{"compound": "4H-SiC(0001), with one OH on each top Si atom", "system": "ordered monolayer of the silanetriol C10H7F17O3Si (O-H* + R-Si(OH)3 → O-Si(OH)2R* + H2O, R = 1H,1H,2H,2H-perfluorodecyl), Γ = 2.44 molecules nm⁻², 1/cell", "method": "optB88-vdW on rev-vdW-DF2 geometries", "remark": "this kind of calculation missed its lab check; on the hexagonally stacked one of this polytype's two terraces; such changes were mostly too negative; the silanes aren't cross-linked; the uncoated slab has two close forms, which differ in work function", "Φ_coated − Φ_uncoated (step in E_vac at zero band bending) [eV]": 0.29}
{"compound": "hydroxylated wurtzite ZnO(0001), with 5.6 bridging OH per nm²", "system": "ordered monolayer of the aminosilane C8H21NSi (O-H* + R-SiMe2(NMe2) → O-SiMe2R* + HNMe2, R = butyl), Γ = 2.77 molecules nm⁻², 1/cell", "method": "BEEF-vdW on rev-vdW-DF2 geometries", "remark": "this kind of calculation missed its lab check; the polar slab has an unscreened field; such changes were mostly too negative", "Φ_coated − Φ_uncoated (step in E_vac at zero band bending) [eV]": 0.81}
{"compound": "bare (111)-oriented palladium surface", "system": "ordered monolayer of the phosphonic acid C6H7O3P (R-PO(OH)2 → RPO3H* + ½ H2, R = phenyl), Γ = 5.09 molecules nm⁻², 2/cell", "method": "BEEF-vdW on rev-vdW-DF2 geometries", "remark": "this kind of calculation missed its lab check; r2SCAN+rVV10's magnetism here may be an artefact; such changes were mostly too negative; without spin, though the layer may be magnetic", "work function change upon coating [eV]": -1.71}
{"compound": "clean NiAl(110) surface", "system": "ordered monolayer of the alkyne C8H6 (R-C≡CH → RCC* + ½ H2, R = phenyl), Γ = 3.46 molecules nm⁻², 2/cell", "method": "rev-vdW-DF2", "remark": "this kind of calculation missed its lab check; such changes were mostly too negative", "work function change upon coating [eV]": -1.52}
{"compound": "bare RuAl(110)", "system": "ordered monolayer of the alkyne C12H5F17 (R-C≡CH → RCC* + ½ H2, R = 1H,1H,2H,2H-perfluorodecyl), 2.28 molecules per nm², 2 per cell", "method": "optB88-vdW on rev-vdW-DF2 geometries", "remark": "this kind of calculation missed its lab check; r2SCAN+rVV10's magnetism here may be an artefact; such changes were mostly too negative; noisy by about 0.05 eV", "work function change upon coating [eV]": -0.02}
{"compound": "clean MgO(100) surface", "system": "ordered monolayer of the thiol C8H18S (R-SH → RS* + H*, R = octyl, H* on a surface anion), Γ = 3.79 molecules nm⁻², 1/cell", "method": "BEEF-vdW on rev-vdW-DF2 geometries", "remark": "this kind of calculation missed its lab check; such changes were mostly too negative; protons moved, so the layer isn't quite the equation's product", "Φ_coated − Φ_uncoated (step in E_vac at zero band bending) [eV]": -0.96}
{"compound": "bare monoclinic HfO2(001)", "system": "ordered monolayer of the phosphonic acid C11H23O3P (R-PO(OH)2 → RPO3H* + H*, R = undec-10-enyl, H* on a surface anion), 3.79 molecules per nm², 1 per cell", "method": "r2SCAN+rVV10 on rev-vdW-DF2 geometries", "remark": "this kind of calculation missed its lab check; such changes were mostly too negative; the surface may rebuild to a lower form; includes a rearrangement of the surface", "Φ_coated − Φ_uncoated (step in E_vac at zero band bending) [eV]": -1.26}
{"compound": "bare (10-10)-oriented ruthenium surface", "system": "ordered monolayer of the carboxylic acid C13H26O2 (R-COOH → RCOO* + ½ H2, R = dodecyl), Γ = 3.49 molecules nm⁻², 2/cell", "method": "r2SCAN+rVV10 on rev-vdW-DF2 geometries", "remark": "this kind of calculation missed its lab check; such changes were mostly too negative", "work function change upon coating [eV]": -1.21}
{"compound": "bare (111)-oriented aluminum surface", "system": "ordered monolayer of the carboxylic acid C13H26O2 (R-COOH → RCOO* + ½ H2, R = dodecyl), Γ = 3.63 molecules nm⁻², 1/cell", "method": "rev-vdW-DF2", "remark": "this kind of calculation missed its lab check; such changes were mostly too negative; a thicker slab binds a little more weakly", "work function change upon coating [eV]": -1.49}
{"compound": "bare Ta(110)", "system": "ordered monolayer of the carboxylic acid C7H5F9O2 (R-COOH → RCOO* + ½ H2, R = 1H,1H,2H,2H-perfluorohexyl), 2.61 molecules per nm², 1 per cell", "method": "rev-vdW-DF2", "remark": "this kind of calculation missed its lab check; such changes were mostly too negative; a carboxylate has bent over, and binds through its carbon too", "work function change upon coating [eV]": -0.50}
{"compound": "bare (111)-oriented silver surface", "system": "ordered monolayer of the thiol C11H22S (R-SH → RS* + ½ H2, R = undec-10-enyl), Γ = 5.56 molecules nm⁻², 2/cell", "method": "optB88-vdW on rev-vdW-DF2 geometries", "remark": "this kind of calculation missed its lab check; without the metal adatoms that real thiolates bind; such changes were mostly too negative; noisy by about 0.05 eV", "work function change upon coating [eV]": -0.30}
{"compound": "clean RuO2(110) surface", "system": "ordered monolayer of the carboxylic acid C7H6O2 (R-COOH → RCOO* + H*, R = phenyl, H* on a surface anion), Γ = 2.55 molecules nm⁻², 1/cell", "method": "BEEF-vdW on rev-vdW-DF2 geometries", "remark": "this kind of calculation missed its lab check; r2SCAN+rVV10's magnetism here may be an artefact; such changes were mostly too negative; without spin, though the layer may be magnetic", "work function change upon coating [eV]": -1.28}
{"compound": "bare rutile TiO2(110)", "system": "ordered monolayer of the thiol C2H6S (R-SH → RS* + H*, R = ethyl, H* on a surface anion), 2.61 molecules per nm², 1 per cell", "method": "r2SCAN+rVV10 on rev-vdW-DF2 geometries", "remark": "this kind of calculation missed its lab check; sensitive to the slab's thickness; such changes were mostly too negative; protons moved, so the layer isn't quite the equation's product", "Φ_coated − Φ_uncoated (step in E_vac at zero band bending) [eV]": -1.48}
{"compound": "clean GaN(10-10) surface", "system": "ordered monolayer of the carboxylic acid C5H10O2 (R-COOH → RCOO* + H*, R = butyl, H* on a surface anion), Γ = 2.43 molecules nm⁻², 2/cell", "method": "BEEF-vdW on rev-vdW-DF2 geometries", "remark": "this kind of calculation missed its lab check; such changes were mostly too negative", "Φ_coated − Φ_uncoated (step in E_vac at zero band bending) [eV]": -1.28}
{"compound": "clean β-Ga2O3(010)", "system": "ordered monolayer of the phosphonic acid C12H27O3P (R-PO(OH)2 → RPO3H* + H*, R = dodecyl, H* on a surface anion), Γ = 2.91 molecules nm⁻², 2/cell", "method": "BEEF-vdW on rev-vdW-DF2 geometries", "remark": "this kind of calculation missed its lab check; such changes were mostly too negative; protons moved, so the layer isn't quite the equation's product; includes a rearrangement of the surface", "Φ_coated − Φ_uncoated (step in E_vac at zero band bending) [eV]": -0.80}
{"compound": "bare (111)-oriented nickel surface", "system": "ordered monolayer of the thiol C6H6S (R-SH → RS* + ½ H2, R = phenyl), Γ = 3.21 molecules nm⁻², 1/cell", "method": "r2SCAN+rVV10 on rev-vdW-DF2 geometries", "remark": "this kind of calculation missed its lab check; such changes were mostly too negative; a ring has leant over, and binds through its carbons", "work function change upon coating [eV]": -1.48}
{"compound": "bare (0001)-oriented rhenium surface", "system": "ordered monolayer of the thiol C10H5F17S (R-SH → RS* + ½ H2, R = 1H,1H,2H,2H-perfluorodecyl), Γ = 2.54 molecules nm⁻², 1/cell", "method": "rev-vdW-DF2", "remark": "this kind of calculation missed its lab check; such changes were mostly too negative", "work function change upon coating [eV]": -0.75}
{"compound": "bare WC(0001), ending in W", "system": "ordered monolayer of the phosphonic acid C10H6F17O3P (R-PO(OH)2 → RPO3H* + ½ H2, R = 1H,1H,2H,2H-perfluorodecyl), Γ = 2.73 molecules nm⁻², 1/cell", "method": "BEEF-vdW on rev-vdW-DF2 geometries", "remark": "this kind of calculation missed its lab check; such changes were mostly too negative", "work function change upon coating [eV]": -0.47}
{"compound": "bare tetragonal SrTiO3(001), SrO-ended", "system": "ordered monolayer of the phosphonic acid C12H27O3P (R-PO(OH)2 → RPO3H* + H*, R = dodecyl, H* on a surface anion), Γ = 2.2 molecules nm⁻², 2/cell", "method": "optB88-vdW on rev-vdW-DF2 geometries", "remark": "this kind of calculation missed its lab check; such changes were mostly too negative; protons moved, so the layer isn't quite the equation's product; includes a rearrangement of the surface", "Φ_coated − Φ_uncoated (step in E_vac at zero band bending) [eV]": 1.92}
{"compound": "bare (111)-oriented iridium surface", "system": "ordered monolayer of the carboxylic acid C12H22O2 (R-COOH → RCOO* + ½ H2, R = undec-10-enyl), Γ = 3.93 molecules nm⁻², 1/cell", "method": "rev-vdW-DF2", "remark": "this kind of calculation missed its lab check; such changes were mostly too negative", "work function change upon coating [eV]": -1.79}
{"compound": "bare (110)-oriented molybdenum surface", "system": "ordered monolayer of the thiol C6HF5S (R-SH → RS* + ½ H2, R = pentafluorophenyl), Γ = 3.58 molecules nm⁻², 2/cell", "method": "rev-vdW-DF2", "remark": "this kind of calculation missed its lab check; such changes were mostly too negative", "work function change upon coating [eV]": 0.21}
{"compound": "uncovered (110) surface of SnO2 with the rutile structure", "system": "ordered monolayer of the phosphonic acid C10H6F17O3P (R-PO(OH)2 → RPO3H* + H*, R = 1H,1H,2H,2H-perfluorodecyl, H* on a surface anion), Γ = 2.33 molecules nm⁻², 1/cell", "method": "optB88-vdW on rev-vdW-DF2 geometries", "remark": "this kind of calculation missed its lab check; sensitive to the slab's thickness; such changes were mostly too negative; protons moved, so the layer isn't quite the equation's product", "Φ_coated − Φ_uncoated (step in E_vac at zero band bending) [eV]": 0.01}
{"compound": "bare m-ZrO2(001) surface", "system": "ordered monolayer of the phosphonic acid C10H6F17O3P (R-PO(OH)2 → RPO3H* + H*, R = 1H,1H,2H,2H-perfluorodecyl, H* on a surface anion), Γ = 1.86 molecules nm⁻², 1/cell", "method": "r2SCAN+rVV10 on rev-vdW-DF2 geometries", "remark": "this kind of calculation missed its lab check; such changes were mostly too negative; the surface may rebuild to a lower form; protons moved, so the layer isn't quite the equation's product; includes a rearrangement of the surface; the reference surface relaxed to a lower form", "Φ_coated − Φ_uncoated (step in E_vac at zero band bending) [eV]": -0.59}
{"compound": "bare m-WO3(001) surface", "system": "ordered monolayer of the phosphonic acid C11H23O3P (R-PO(OH)2 → RPO3H* + H*, R = undec-10-enyl, H* on a surface anion), Γ = 3.69 molecules nm⁻², 2/cell", "method": "BEEF-vdW on rev-vdW-DF2 geometries", "remark": "this kind of calculation missed its lab check; such changes were mostly too negative; protons moved, so the layer isn't quite the equation's product", "Φ_coated − Φ_uncoated (step in E_vac at zero band bending) [eV]": -1.76}
{"compound": "tetragonal W2N of β-Mo2N type, bare (001) surface", "system": "ordered monolayer of the carboxylic acid C19H38O2 (R-COOH → RCOO* + ½ H2, R = octadecyl), Γ = 5.46 molecules nm⁻², 1/cell", "method": "BEEF-vdW on rev-vdW-DF2 geometries", "remark": "this kind of calculation missed its lab check; such changes were mostly too negative", "work function change upon coating [eV]": -1.42}
{"compound": "bare (111)-oriented gold surface", "system": "ordered monolayer of the thiol C11H24OS (R-SH → RS* + ½ H2, R = 11-hydroxyundecyl), Γ = 5.49 molecules nm⁻², 2/cell", "method": "rev-vdW-DF2", "remark": "this kind of calculation missed its lab check; without the metal adatoms that real thiolates bind; such changes were mostly too negative; without the herringbone reconstruction", "work function change upon coating [eV]": -0.90}
{"compound": "bare (110)-oriented niobium surface", "system": "ordered monolayer of the thiol C6H6S (R-SH → RS* + ½ H2, R = phenyl), Γ = 5.21 molecules nm⁻², 2/cell", "method": "rev-vdW-DF2", "remark": "this kind of calculation missed its lab check; such changes were mostly too negative", "work function change upon coating [eV]": -1.93}
{"compound": "bare (111)-oriented rhodium surface", "system": "ordered monolayer of the phosphonic acid C11H26NO3P (R-PO(OH)2 → RPO3H* + ½ H2, R = 11-aminoundecyl), Γ = 4.02 molecules nm⁻², 1/cell", "method": "r2SCAN+rVV10 on rev-vdW-DF2 geometries", "remark": "this kind of calculation missed its lab check; such changes were mostly too negative", "work function change upon coating [eV]": -1.99}
{"compound": "clean hexagonal La2O3(0001)", "system": "ordered monolayer of the alcohol C4H10O (R-OH → RO* + H*, R = butyl, H* on a surface anion), Γ = 4.99 molecules nm⁻², 2/cell", "method": "optB88-vdW on rev-vdW-DF2 geometries", "remark": "this kind of calculation missed its lab check; such changes were mostly too negative; includes a rearrangement of the surface", "Φ_coated − Φ_uncoated (step in E_vac at zero band bending) [eV]": -0.88}
{"compound": "clean β-Mo2N(001)", "system": "ordered monolayer of the phosphonic acid C4H11O3P (R-PO(OH)2 → RPO3H* + ½ H2, R = butyl), Γ = 3.69 molecules nm⁻², 2/cell", "method": "optB88-vdW on rev-vdW-DF2 geometries", "remark": "this kind of calculation missed its lab check; r2SCAN+rVV10's magnetism here may be an artefact; such changes were mostly too negative; noisy by about 0.05 eV; protons moved, so the layer isn't quite the equation's product", "work function change upon coating [eV]": -1.06}
{"compound": "bare (100)-oriented copper surface", "system": "ordered monolayer of the alkyne C8H6 (R-C≡CH → RCC* + ½ H2, R = phenyl), Γ = 5.26 molecules nm⁻², 2/cell", "method": "BEEF-vdW on rev-vdW-DF2 geometries", "remark": "this kind of calculation missed its lab check; such changes were mostly too negative", "work function change upon coating [eV]": -1.52}
{"compound": "Ge(111), with one H on each top Ge atom", "system": "ordered monolayer of the alkene C10H20 (Ge-H* + R-CH=CH2 → Ge-CH2CH2R*, R = octyl), 4.81 molecules per nm², 2 per cell", "method": "r2SCAN+rVV10 on rev-vdW-DF2 geometries", "remark": "this kind of calculation missed its lab check; such changes were mostly too negative", "Φ_coated − Φ_uncoated (step in E_vac at zero band bending) [eV]": -0.87}